Computed values

formula	symmetry	theory	result
Rb2Cu3F8	C2/m	r2SCAN+U	magnetization 0.16 T
CuMgPt₂O₆	Cmmm	r2SCAN + spin-orbit coupling	orbital moment of Cu for a-axis magnetisation 0.014 μB; orbital moment μL of Cu for b-axis magnetisation 0.012 μB
Li4HI5	Cm	r2SCAN+rVV10	volume 31 Å³/atom
Ba₃ZrF₁₀	Cmcm	r²SCAN	c-axis hole effective mass 8.5 mₑ; hole effective mass along [100] 17 mₑ; hole effective mass along b 31 mₑ